Calculated properties

Q: What does PBEsol on HSE06 geometries give for Cr_Sn in cassiterite (tin(IV) oxide) (charge 0, spin 1, about D2h symmetry, nucleus: Sn with 6 O at 2.05 to 2.11 Å, 3.68 Å from the atom with the most spin, mean of 4 alike) (remark: the isotropic part lacks core polarization)?
A: The isotropic ¹¹⁹Sn hyperfine coupling constant A_iso is -56.2 MHz and the anisotropic ¹¹⁹Sn hyperfine coupling constant b (A∥ = a + 2b) is -2.19 MHz.

Task: estimate the DD-PBE0 on HSE06 geometries result for the (Sn_Hf–Sn_Hf) defect complex in monoclinic hafnium(IV) oxide (charge -1, spin 1/2, about C1 symmetry, nucleus: Sn with 6 O at 2.06 to 2.43 Å, part of the defect and with the most spin) (remark: this charge is never the stable one; the isotropic part lacks core polarization).
Answer: isotropic ¹¹⁹Sn hyperfine coupling constant A_iso -24697 MHz and anisotropic ¹¹⁹Sn hyperfine coupling constant b (A∥ = a + 2b) -76.6 MHz